Calculated properties

tetragonal Zn2CdHgS4 [P-42m] was studied in GGA-PBEsol, where its E_f equals -0.61 eV atom⁻¹.

Within HSE06, cubic BaAlZn2 [Fm-3m] is found to have a calculated E_gap of 0.00 eV.

tetragonal LaNiRuSn2 [I-4m2] was studied in HSE12s, where its DOS within ~0.2 eV of EF equals 0.336 states/eV per atom, its isotropic shear modulus μ (Hill approximation) equals 52.24 GPa, its Hill-averaged Young's modulus equals 134.5 GPa, its elastic stiffness coefficient c11 equals 163.4 GPa, its elastic stiffness coefficient c12 equals 79.25 GPa and its elastic stiffness coefficient c13 equals 77.41 GPa.

Within PET-OMat-S (machine-learned potential), Pb3SnO6 [R-3] (at 1.5 GPa) is found to have a volume per atom of 14.8 A^3/atom.

tetragonal ScB2C2 [I4/mcm] was studied in LAK, where its E_f equals -0.42 eV atom⁻¹.

Within HSE06, Mg2STe [R-3m] is found to have a calculated direct band gap of 1.905 eV.

orthorhombic Ca3YLu2Ir6 [Cmmm] was studied in PET-OMat-S (machine-learned potential), where its volume per atom equals 19.6 A^3/atom.

CaZnGa3 [I-4m2] was studied in LDA (remark: doubtful: it includes the strain energy of another functional's geometry), where its E_f equals -0.42 eV atom⁻¹.

Within GGA-PBEsol, tetragonal ScGa4N5 [I4/m] is found to have an E_f of -0.52 eV atom⁻¹.

tetragonal CuHg2AlSe4 [I-4] was studied in r2SCAN+D3(BJ)-ATM, where its calculated E_gap equals 0.17 eV.

PtNi2Si3 [P4/mmm] was studied in r²SCAN, where its DOS within ~0.2 eV of EF equals 0.223 states/eV per atom.

tetragonal PdNiGe [P4/nmm] (+0.5% uniaxial strain along [001]) was studied in r2SCAN+rVV10, where its volume per atom equals 13.4 A^3/atom.

trigonal SrInGa [P3m1] was studied in HSE06 (remark: doubtful: it relaxed to a cell whose proportions differ from the given one's by over 8%), where its volume per atom equals 29.6 A^3/atom.

Within HSE06, tetragonal Sr2Sc2O5 [P4/mmm] is found to have a calculated direct band gap of 3.489 eV.

HfPdZnSi2 [I-4m2] was studied in HSE06 (remark: without LO-TO splitting), where its highest phonon wavenumber at q = 0 (without LO–TO splitting) equals 560 cm⁻¹.

Within HSE06, Ga4P2AsSb [P3m1] is found to have a min. optical phonon freq. at Γ (imag. as negative) of 44.89 cm⁻¹.

Within GGA-PBEsol, Ta2Pt3 [I4/mmm] is found to have a DOS within ~0.2 eV of EF of 0.553 states/eV per atom, an isotropic shear modulus μ (Hill approximation) of 110.7 GPa, a Hill-averaged Young's modulus of 291.5 GPa, an elastic stiffness coefficient c11 of 455.4 GPa, an elastic stiffness coefficient c12 of 126.6 GPa and an elastic stiffness coefficient c13 of 202.9 GPa.

Within optB88-vdW, tetragonal BaPdSnSi2 [I4mm] is found to have a volume per atom of 23.5 A^3/atom.

Within r²SCAN, rhombohedral Cd4HgSSe4 [R3m] (-0.8% biaxial strain in the (0001) plane) is found to have a min. optical phonon freq. at Γ (imag. as negative) of 18.82 cm⁻¹.

Within r2SCAN+rVV10, VPb2Cl6 [C2/m] is found to have an average of the 3 shortest interatomic distances from the Cl site of 2.797 angstrom.

half-Heusler ScPdBi was studied in MS2, where its calculated E_gap equals 0.17 eV.

Within HSE06, trigonal LiGeP [P3m1] is found to have a calculated direct band gap of 2.358 eV.

Hf2PtS5Se [P3m1] (-1% uniaxial strain along [1-100]) was studied in TASK, where its calculated direct band gap equals 1.934 eV.

Within GGA-PBEsol, CuGaI4 [I-4] (at 2 GPa) is found to have a min. optical phonon freq. at Γ (imag. as negative) of 48.55 cm⁻¹.

rhombohedral NaBa2AgBr6 [R3] (at 1 GPa) was studied in DD-r2SCANH, where its calculated E_gap equals 5.79 eV.

Nb8Tl [Fmmm] was studied in SevenNet-l3i5 (machine-learned potential), where its bulk modulus B equals 165 GPa.

tetragonal HfZr3V4Ge4 [I4mm] was studied in r²SCAN, where its calculated E_gap equals 0.00 eV.

Within r²SCAN, CaMgAsBr [P4/nmm] is found to have a reciprocal of the direction-averaged inverse hole effective mass of 0.943 m_e.

tetragonal YNbO4 was studied in GGA-PBEsol (remark: doubtful: the cell is unstable against strain in DFT), where its elastic stiffness coefficient c11 equals 255.4 GPa, its elastic stiffness coefficient c12 equals 130.6 GPa, its elastic stiffness coefficient c13 equals 68.14 GPa, its elastic stiffness coefficient c33 equals 214.6 GPa and its elastic stiffness coefficient c44 equals 34.34 GPa.

Within HSE06, cubic RuNiMgGa [F-43m] is found to have a DOS within ~0.2 eV of EF of 0.293 states/eV per atom, an average vF of 7.693 10⁵ m/s, an isotropic shear modulus μ (Hill approximation) of 90.08 GPa, a Hill-averaged Young's modulus of 227.5 GPa, an elastic stiffness coefficient c11 of 255.0 GPa and an elastic stiffness coefficient c12 of 112.0 GPa.

Measurements on TaB2 (AlB2 type, P6/mmm) find a density of 12.6 g/cm³ (X-ray). Within r²SCAN, rhombohedral TaB2 [R-3m] is found to have a calculated density of 10.71 g/cm^3, an average nearest-neighbor distance ⟨dNN⟩ of 1.999 angstrom, an a of 3.012 angstrom, a c-axis length of 11.99 angstrom and an average of the 8 shortest interatomic distances from the Ta site of 2.395 angstrom.

Within HSE06, rhombohedral In3SnPb2Sb3 [R3] is found to have a polycrystalline longitudinal sound velocity of 2.690 km/s, a speed of sound (shear waves, polycrystal) of 1.522 km/s and a θD from the mean sound velocity of 161.5 K.